Computed values

With TASK, we obtain for interstitial H near the interface of Si3N4 with Al0.25Ga0.75N of either polarity (defect bound to 1 N at q = +1 and to 1 Si at q = -1, located in amorphous Si3N4 5.4 Å from interface 2 with N-polar (000-1) Al0.25Ga0.75N) (remark: one site in one model; a metastable level in HSE06; includes a wider rearrangement of the stack; not converged with the cell's size; the same calculation in HSE06 missed its lab check) a thermodynamic charge-state transition energy (0/-1) from the valence band top of Al0.25Ga0.75N of 1.74 eV. Calculations on adsorbed CCCHCHCHCHCHCO on Cu(111) with RPBE//rev-vdW-DF2 (remark: the same calculation in rev-vdW-DF2 missed its lab check) yield an E_form (ref. CH4(g), H2O(g), H2(g)) of 14.91 eV. Calculations on single Nb atom on freestanding 1T-HfSe2 monolayer with one Se vacancy in the top Se layer with rev-vdW-DF2 on r²SCAN+rVV10 geometries (remark: the same calculation in r2SCAN+rVV10 missed its lab check) yield a maximum binding energy over all sites, relative to the free atom (positive = bound) of 5.25 eV. With CCSD(T)//ωB97X-D3(BJ), we obtain for the gas-phase dissociation P(iPr)Cl2 → PCl2 + iPr (remark: not checked against measurements) a D_0 of 2.87 eV. With r2SCAN, we obtain for an intact O2 molecule in the interstitial space of amorphous In–Ga–Zn oxide (In/Ga/Zn = 4/1/1) (next to a void, where at charge 0 it settles as molecular O2 in the triplet state, one O lacking metal bonds and the other forming a 2.48 Å bond to In) (remark: a learned potential made the glass; not checked against measurements, and a related check on crystals missed; one site in one model; includes a lasting rearrangement of the glass) an effective correlation energy U of 0.34 eV. With B3LYP-D4/C-PCM, we obtain for the second transition state in the aqueous cleavage of the Si-N bond of Si(NH2)3-NH2 (a cluster model of silicon nitride) by H3PO4 (3 further explicit waters, etchant at 1 mol/L, associative path; at this point: 2 H transfers) a d(Si–N) for the bond to the leaving group of 1.944 angstrom and an imag. freq. (abs. value) of 695 cm⁻¹. Calculations on gaseous AuMe⁻ (doublet, anion of: methylgold) with ωB97X-D3(BJ) yield an Au–C separation of 2.113 angstrom. Calculations on the bcc W(110) metal-to-metal contact with an interfacial layer of melt-quenched TiN, ca. 10 Å thick (lowest total energy among 3 small samples, stack order bottom → top, close-packed rows aligned parallel) with r2SCAN (remark: a learned potential made the glass; the film is partly ordered) yield a q_Bader(Ti), interlayer average of 1.58 e and a q_Bader(N), interlayer average of -1.73 e. With PBEsol, we obtain for the C_i defect in tungsten silicide (No. 139) (remark: not checked against measurements) a relative formation energy of C (most stable site = 0) under extreme W-rich conditions, at which a native defect forms at no energy cost of 2.34 eV, a relative formation energy of C (most stable site = 0) under extreme Si-rich conditions, at which a native defect forms at no energy cost of 1.49 eV and a ΔEf relative to the most stable C site (midpoint chemical potentials) of 1.03 eV. With B3LYP-D4/C-PCM, we obtain for the first transition state of Si-O bond breaking in the wet etching of SiO2 by aqueous HF2⁻ (cluster model SiF3-OSi(OH)3) (3 further explicit waters, etchant at 1 mol/L, associative path; at this point: Si-F forms and H transfer) a d(Si–O) for the bond to the leaving group of 1.592 angstrom, an imag. freq. (abs. value) of 143 cm⁻¹, a length of the forming Si–F bond of 2.298 angstrom and an angle between the incoming and leaving groups at the reaction center of 83 deg. With LDA, we obtain for perovskite SrTiO3 ((001) film at +2% biaxial strain, space group Ima2, pseudocubic axes a ≤ b) (remark: not checked against measurements) a length of lattice vector a of 3.931 angstrom, a cell parameter along the b axis of 3.931 angstrom, a lattice parameter c of 3.798 angstrom, a volume per formula unit of 58.68 Å3 and an average M–X–M angle between connected octahedra of 168.0 deg. Calculations on the reaction Rh(CH2CHCH2)(CO)2(g) → Rh(s) + 11/4 C(s) + CO2(g) + 5/4 CH4(g) with optB88-vdW//rev-vdW-DF2 (remark: this method missed its lab check, putting depositions too far uphill) yield a reaction energy from total electronic energies of -2.92 eV, a ΔG_rxn (200 °C, each gas at 1 bar) of -3.33 eV, a ΔG_rxn (300 °C, each gas at 1 bar) of -3.41 eV and a ΔG_rxn (400 °C, each gas at 1 bar) of -3.49 eV. Calculations on wurtzite-type ZnO with sodium substituted on 8.33% and gallium on 8.33% of the cation sites (fully relaxed, single Zn40Na4Ga4O48 SQS) with HSE06 (remark: not checked against measurements) yield a thickness coupling coefficient kt² of 7.8 %. Calculations on Si substituting for Mo at the coincidence interface of tetragonal MoSi2(110) with N-terminated TiN(111) (one antisite atom per 0.71 nm², matched at 4:9 surface cells, rotated by 0.1°, TiN strained by 0.9% and 0.6%) with r2SCAN (remark: not checked against measurements; an idealized interface, with no sites tried inside the TiN; the fracture surfaces are metastable) yield a free-surface segregation energy from a substitutional site in bulk MoSi2 (negative if bound) (antisite atom on the TiN fracture surface) of -7.80 eV. With r²SCAN with semicore states, we obtain for an O atom (bonded to 3 In and 1 Ga at 1.86 to 2.26 Å) in amorphous In-Ga-Zn-O (In:Ga:Zn = 1:3:2) (melt-quench model no. 1, without defects) (remark: such values missed their lab check; a learned potential made the glass) a NQCC C_Q for ¹⁷O of -2.90 MHz. With rev-vdW-DF2, we obtain for an ordered monolayer of the amine C4H11N (R-NH2 → RNH2*, R = butyl) on bare monoclinic HfO2(001) (2.53 molecules per nm², 2 per cell) (remark: this kind of calculation missed its lab check; such tilts were far too large; includes a rearrangement of the surface) an average chain tilt angle with respect to the surface normal of 65 deg. Calculations on Ag_Ir in IrSi(011) (Si-terminated, site depth 0.6 Å) (cell edges b₀ < a₀ < c₀) with r²SCAN+rVV10 on rescaled rev-vdW-DF2 geometries (remark: the same calculation in rev-vdW-DF2 missed its lab check on pure metals) yield a substitution energy of Ag for Ir relative to bulk Ag and bulk Ir of 1.11 eV and a segregation energy E_seg with respect to the same type of site at a depth of 3.5 Å (negative if this site is favoured) of -0.39 eV. With LAK on r²SCAN geometries, we obtain for heavily aluminum-doped Si3Ge (P-4m2) with 4.17% silicon-site substitution (1.5×10²¹ cm⁻³) (ordered alloy, periodic array of neutral dopants, site beside 2 Si and 2 Ge, at the undoped r2SCAN lattice, site symmetry mm2, no spin-orbit coupling) (remark: the same calculation in HSE06 missed its lab check; another form is close in energy, and other methods may prefer it) a computed change in the gap between the host-like VBM and CBM on doping of -0.100 eV. Calculations on the W_Al defect in alpha-aluminum(III) oxide (No. 167) (+3 charge state, 1 × 10²⁰ defects per cm³, at 300 K within the relaxation time approximation, excluding scattering by free carriers) with HSE06 (partly with r²SCAN force constants) + T-matrix and Boltzmann transport (remark: the same calculation in r2SCAN missed its lab check on dopants that give free carriers; the defect's scattering is probably a little low) yield a frequency below which phonons carry 50% of the heat of 5.2 THz and a phonon MFP Λ at κ_cum/κL = 50% of 27 nm. With PBE0-D3(BJ)//ωB97X-D3(BJ), we obtain for the gas-phase reaction e + SiH2BrI → SiHBrI + H⁺ + 2e (remark: not checked against measurements) a thermodynamic threshold (T = 0 K) of 17.17 eV. With r2SCAN, we obtain for titanium at the coincidence-site-lattice interface between aluminum (111) and titanium-terminated TiN(111) (1 solute per 0.90 nm², 13:12 surface unit cell match, twist angle 16.1°, TiN strain -1.7% and -1.7%) (remark: not checked against measurements; an idealized interface, with no sites tried inside the TiN; may depend on the cell's size; the fracture surfaces are metastable; the conductor would break within itself first) a solute free-surface segregation energy, TiN fracture surface vs bulk Al substitutional site (negative if favourable) of 1.70 eV. With LAK on r²SCAN geometries, we obtain for an In atom (bonded to 5 O at 2.07 to 2.24 Å) in amorphous In-Ga-Zn-O (In:Ga:Zn = 2:1:1) (melt-quench model no. 6, without defects) (remark: such values missed their lab check, which had only other elements; a learned potential made the glass) a ¹¹⁵In quadrupolar coupling constant C_Q of 168 MHz. With LAK on r²SCAN geometries, we obtain for an O atom (bonded to 3 In and 1 Zn at 2.10 to 2.46 Å) in a-InZnO (In:Zn = 5:1) (melt-quench model no. 2, without defects) (remark: such values missed their lab check; a learned potential made the glass) a NQCC C_Q for ¹⁷O of 2.22 MHz. With r2SCAN, we obtain for a free-standing 1.71 nm thick (0001) film of Ru (P63/mmc) (8 atomic layers, with 7.9 O atoms/nm² adsorbed in an ordered layer on the top face) a density of states at the Fermi energy per conductor atom of 0.886 states/(eV atom).